Computed values

compound	symmetry	case	measured	functional	result
Co₃B	Pnma	-	density = 8.13 g/cm³ (orthorhombic, theoretical density)	r²SCAN	density 8.43 g/cm³; energy above competing phases 36 meV/atom; cohesive energy 5.20 eV/atom; states at Fermi level 0.78 per eV per atom
NiSc2O5	P-1	-	-	r2SCAN+U	density 4.18 g/cm³; energy above competing phases 83 meV/atom
SrCdFe₂O₆	R32	-	-	r²SCAN	density 6.23 g/cm³; energy above competing phases 37 meV/atom; cohesive energy 4.71 eV/atom; states at Fermi level 0.07 per eV per atom
Be2GeO4	I-42d	-	Be2GeO4 (R-3): density = 3.868 g/cm³	r²SCAN	density 4.24 g/cm³; energy above competing phases 64 meV/atom; cohesive energy 5.69 eV/atom
U₂TiC₂	Pm	-	-	r²SCAN	density 13.08 g/cm³; energy above competing phases 73 meV/atom; cohesive energy 6.64 eV/atom; states at Fermi level 0.90 per eV per atom
Y₃ScSi₃	Cc	-	-	r²SCAN	density 4.19 g/cm³; energy above competing phases 21 meV/atom; cohesive energy 5.17 eV/atom; states at Fermi level 0.70 per eV per atom
MnFe₂P₃	Pnma	-	-	r²SCAN	density 6.15 g/cm³; energy above competing phases 11 meV/atom; cohesive energy 4.26 eV/atom; states at Fermi level 0.31 per eV per atom
CaBe₃O₄	P6̄2c	-	-	r²SCAN	density 2.79 g/cm³; energy above competing phases 77 meV/atom; cohesive energy 6.05 eV/atom
Ru₂VO₇	Cc	-	-	r2SCAN+rVV10	density 5.86 g/cm³; energy above competing phases 12 meV/atom; cohesive energy 5.44 eV/atom
W₃Mo₃Co₄Be₂C₂	F4̄3m	-	-	r²SCAN	density 11.37 g/cm³; cohesive energy 5.98 eV/atom; states at Fermi level 0.67 per eV per atom
SmS	Fm3̄m	-	density = 5.64 g/cm³ (pycnometry)	GGA-PBEsol	density 6.94 g/cm³; states at Fermi level 0.43 per eV per atom
InCrO3	R3c	-	-	r2SCAN+U	density 6.48 g/cm³
Mn₇Fe₁₆O₃₂	P1̄	-	-	r2SCAN+U	density 4.86 g/cm³; energy above competing phases 51 meV/atom
Y2Mg4C3Se	P21/m	-	-	r²SCAN	density 3.39 g/cm³; energy above competing phases 153 meV/atom; cohesive energy 4.46 eV/atom; states at Fermi level 0.31 per eV per atom
FeGa₃O₆	P6̄m2	-	-	r2SCAN+rVV10	density 5.86 g/cm³; energy above competing phases 97 meV/atom; cohesive energy 5.06 eV/atom
GeSb2S4	R-3m	-	-	r2SCAN+rVV10	density 4.59 g/cm³; energy above competing phases 95 meV/atom; cohesive energy 3.36 eV/atom
TaWC₂	P6₃/mmc	-	-	r²SCAN	density 15.11 g/cm³; energy above competing phases 193 meV/atom; cohesive energy 8.03 eV/atom; states at Fermi level 0.44 per eV per atom
CdSn₂As₂	R3̄m	-	-	r2SCAN+rVV10	density 6.85 g/cm³; energy above competing phases 40 meV/atom; cohesive energy 2.98 eV/atom; states at Fermi level 0.26 per eV per atom
Nb₄Si	P4/nbm	-	Nb4Si (phase not stated): density = 8.01 g/cm³ (pycnometric)	r²SCAN	density 7.74 g/cm³; energy above competing phases 55 meV/atom; cohesive energy 6.42 eV/atom; states at Fermi level 0.74 per eV per atom
GaTiSbO₆	P3̄1c	-	-	r2SCAN+rVV10	density 6.02 g/cm³; energy above competing phases 70 meV/atom; cohesive energy 5.40 eV/atom
NaMnAs	P4/nmm	-	density = 4.09 g/cm³ (Cu2Sb type, measured density)	r2SCAN+rVV10	density 4.20 g/cm³; energy above competing phases -168 meV/atom; cohesive energy 3.22 eV/atom
MgTaO3	I-4m2	-	-	r²SCAN	density 7.22 g/cm³; energy above competing phases 267 meV/atom; cohesive energy 6.36 eV/atom; states at Fermi level 0.16 per eV per atom
Al₂N	I4₁/amd	-	-	r²SCAN	density 2.68 g/cm³; energy above competing phases 347 meV/atom; cohesive energy 4.73 eV/atom; states at Fermi level 0.18 per eV per atom
Ta₃Mo₃C	P4/nmm	no spin	-	r²SCAN	density 13.35 g/cm³; cohesive energy 7.24 eV/atom; states at Fermi level 0.444 per eV per atom
Cu11O6	P21/c	-	-	r²SCAN	density 7.17 g/cm³; cohesive energy 3.98 eV/atom; states at Fermi level 0.224 per eV per atom
SiB2O5	R32	-	-	r2SCAN+rVV10	density 1.87 g/cm³; energy above competing phases 56 meV/atom; cohesive energy 6.66 eV/atom
PdNbO₄	P2₁/c	-	-	r²SCAN	density 6.27 g/cm³; energy above competing phases 47 meV/atom; cohesive energy 5.50 eV/atom; states at Fermi level 0.18 per eV per atom
(H₃O)Fe(AsF₆)₂F	Pnma	-	-	r2SCAN+U+rVV10	density 3.45 g/cm³; energy above competing phases 28 meV/atom
Cu₂SiO₃(SeO₃)	P1	-	-	r2SCAN+rVV10	density 4.37 g/cm³; energy above competing phases 48 meV/atom; cohesive energy 4.73 eV/atom
Na15Co7O(CO3)14	P-1	-	-	r2SCAN+U	density 3.16 g/cm³; energy above competing phases 36 meV/atom
ScBe₄C₂N	R3m	-	-	r²SCAN	density 3.11 g/cm³; energy above competing phases 41 meV/atom; cohesive energy 5.63 eV/atom
Th₂IrCd	Fm3̄m	-	-	r²SCAN	density 12.73 g/cm³; energy above competing phases 328 meV/atom; cohesive energy 5.33 eV/atom; states at Fermi level 1.02 per eV per atom